DFT results

Task: estimate the optB88-vdW//rev-vdW-DF2 result for the loss of one Cl atom from adsorbed AlCl₃ to the Mo(111) surface, leaving AlCl₂* and Cl* (remark: this method puts whole depositions too far uphill).
Answer: reaction energy (each species adsorbed separately) -0.19 eV